amorphous SiBaMgON (25.6 at.% Si, 12.1 at.% Ba, 5.6 at.% Mg, 32.3 at.% O and 24.4 at.% N) by r2SCAN (remark: a learned potential made the glass) → zero-frequency dielectric constant 11.0
amorphous Ge–Si–Te–Se (26 at.% Ge, 18 at.% Si, 19 at.% Te and 37 at.% Se) by r2SCAN (remark: a learned potential made the glass) → zero-frequency dielectric constant 13.2
amorphous indium silicon tin oxide (Si/(In+Si+Sn) = 0.14, Sn/(In+Si+Sn) = 0.11) by r2SCAN (remark: a learned potential made the glass) → zero-frequency dielectric constant 15.2
amorphous Ge–Sb–Se (9 at.% Ge, 16 at.% Sb and 75 at.% Se) by r2SCAN (remark: a learned potential made the glass) → zero-frequency dielectric constant 15.3
amorphous titanium niobium oxide (Nb/(Ti+Nb) = 0.37) by r2SCAN (remark: a learned potential made the glass) → zero-frequency dielectric constant 30.6
amorphous Hf79Ti21 oxide by r2SCAN (remark: a learned potential made the glass) → zero-frequency dielectric constant 20.4
amorphous Al94Nb6 oxide by r2SCAN (remark: a learned potential made the glass) → zero-frequency dielectric constant 8.96
amorphous silicon phosphorus boron yttrium oxide (P/(Si+P+B+Y) = 0.1, B/(Si+P+B+Y) = 0.09, Y/(Si+P+B+Y) = 0.06) by r2SCAN (remark: a learned potential made the glass) → zero-frequency dielectric constant 4.46
amorphous tantalum silicon titanium oxide (Si/(Ta+Si+Ti) = 0.24, Ti/(Ta+Si+Ti) = 0.13) by r2SCAN (remark: a learned potential made the glass) → zero-frequency dielectric constant 14.6
amorphous silicon boron barium oxide (B/(Si+B+Ba) = 0.34, Ba/(Si+B+Ba) = 0.16) by r2SCAN (remark: a learned potential made the glass) → zero-frequency dielectric constant 5.68
amorphous GeAsSe (atomic ratio Ge:As:Se = 30:40:30) by r2SCAN (remark: a learned potential made the glass) → zero-frequency dielectric constant 14.7
amorphous zirconium tellurium oxide (Zr0.38Te0.62O2) by r2SCAN (remark: a learned potential made the glass) → zero-frequency dielectric constant 18.2
amorphous zirconium tantalum oxide (Ta/(Zr+Ta) = 0.33) by r2SCAN (remark: a learned potential made the glass) → zero-frequency dielectric constant 23.0
amorphous Si70K30 oxide by r2SCAN (remark: a learned potential made the glass) → zero-frequency dielectric constant 5.58
amorphous indium silicon oxide (Si/(In+Si) = 0.25) by r2SCAN (remark: a learned potential made the glass) → zero-frequency dielectric constant 12.3
amorphous Ge–Sb–Se (34 at.% Ge, 27 at.% Sb and 39 at.% Se) by r2SCAN (remark: a learned potential made the glass) → zero-frequency dielectric constant 25.6
amorphous Si27Ge25Se30Te18 by r2SCAN (remark: a learned potential made the glass) → zero-frequency dielectric constant 13.4
amorphous Ge–Te–Se (40 at.% Ge, 39 at.% Te and 21 at.% Se) by r2SCAN (remark: a learned potential made the glass) → zero-frequency dielectric constant 21.0
amorphous aluminum hafnium oxide (Hf/(Al+Hf) = 0.33) by r2SCAN (remark: a learned potential made the glass) → zero-frequency dielectric constant 11.9
amorphous SiAlYON (26.5 at.% Si, 12.9 at.% Al, 2.1 at.% Y, 24.6 at.% O and 33.9 at.% N) by r2SCAN (remark: a learned potential made the glass) → zero-frequency dielectric constant 9.07
amorphous silicon phosphorus aluminum oxide (P/(Si+P+Al) = 0.23, Al/(Si+P+Al) = 0.06) by r2SCAN (remark: a learned potential made the glass) → zero-frequency dielectric constant 4.16
amorphous Ge37As26Ga6S31 by r2SCAN (remark: a learned potential made the glass) → zero-frequency dielectric constant 16.7
amorphous boron phosphorus silicon oxide (P/(B+P+Si) = 0.26, Si/(B+P+Si) = 0.21) by r2SCAN (remark: a learned potential made the glass) → zero-frequency dielectric constant 4.16
amorphous Si86Ca14 oxynitride with 17% N by r2SCAN (remark: a learned potential made the glass) → zero-frequency dielectric constant 5.93